Within HISS, substitutional Fe on an In site near the amorphous HfO2/amorphous In3GaZn2O8 interface (0.7 Å into the amorphous In3GaZn2O8 from interface 2, at a site bonded to 6 O, Fermi level at the VBM of amorphous In3GaZn2O8, against bcc Fe and tetragonal In) (remark: one site in one model; a hybrid's energy for a metal is a doubtful reference; not checked against measurements) is found to have a formation energy (charge 0) of -0.02 eV and a formation energy (charge -1) of 2.93 eV.
The complex formed by a P-site vacancy and a N dopant on a P site (V_P–N_P) in 3C-gallium monophosphide (charge -1, C1 symmetry, local vibrational mode: the 2nd highest of 3) was studied in PBEsol at r²SCAN's lattice, where its harmonic wavenumber (64-site cell, one k-point) equals 483 cm-1.
Sn_i in amorphous Ta3N5 (q = +3, E_F = E_g/2 above the VBM, average of the lowest-energy sites of all cells) was studied in HSE06 on r²SCAN geometries (remark: not checked against measurements; a learned potential made the glass; charge or spin leaves the guest in some cells; an electronic state is unsure), where its solution energy (against a free Sn atom) equals -4.15 eV.
Within binary-encounter-Bethe (BEB) theory on G0W0 levels//ωB97X-D3(BJ), gaseous SnOF (name: fluorooxotin) (remark: not checked against measurements) is found to have a total electron-impact ionization cross section at 100 eV of 6.32 Å², a total electron-impact ionization cross section at 200 eV of 5.29 Å², a total electron-impact ionization cross section at 500 eV of 3.26 Å² and a total electron-impact ionization cross section at 1000 eV of 2.01 Å².
A surface Ga atom (bonded to H and 3 O; 0.1 Å above the adsorbate-free surface's top heavy atom) beside the adsorbed product of the step H2 → H* + H* (H2 dissociates at a bond to H) on clean β-Ga2O3(010) surface (at a coverage of 0.73/nm²) was studied in PBEsol ΔSCF on r²SCAN+rVV10 geometries (remark: its lab check passed, but had no case like this; the surface is metastable, as it has a lower form; its calibration, in a metal, may not carry over; the product may have lower forms), where its core-level Ga 2p3/2 binding energy (from the vacuum level of the adsorbate-free surface, calibrated to one measured line) equals 1123.03 eV.
the reaction HiPr-amd* → iPr-amd* + H* on Al/Cu-terminated θ-CuAl2(101) (HiPr-amd: N,N'-diisopropylacetamidine, iPr-amd: N,N'-diisopropylacetamidinate) was studied in harmonic transition-state theory on RPBE//rev-vdW-DF2, where its log10 of the forward rate constant in s⁻¹ (200 °C) equals 3.7, its log10 of the forward rate constant in s⁻¹ (300 °C) equals 5.3, its log10 of the forward rate constant in s⁻¹ (400 °C) equals 6.4, its log10 of the backward rate constant in s⁻¹ (300 °C, per site at unit coverages) equals 4.2 and its log10 of the reaction probability per collision from the gas (300 °C) equals -12.6.
Within r2SCAN meta-GGA, near-interface oxygen vacancy in a-HfO2/a-Al2O3 (distance from interface 1 into the amorphous Al2O3: 1.9 Å) (remark: one site in one model; a metastable level in HSE06; a lower structure may be missing; the same calculation in HSE06 missed its lab check) is found to have a transition level above valence band of amorphous HfO2 (+2/+1) of 3.45 eV.
Within r²SCAN+rVV10, the reaction N-H* + SnCl4 → N-SnCl3* + HCl (first ligand exchange) on NH2/NH-terminated β-Si3N4(0001) (6.0 and 6.0 nm⁻², respectively) (cell area 1.50 nm²) (remark: this method missed its lab check on barriers) is found to have an activation barrier (from the adsorbed state) of 1.29 eV, a transition-state energy (relative to the separated reactants) of 0.11 eV, a reverse barrier (from the adsorbed products) of 0.04 eV and an overall barrier (largest rise from any state to a later one, desorption included) of 1.36 eV.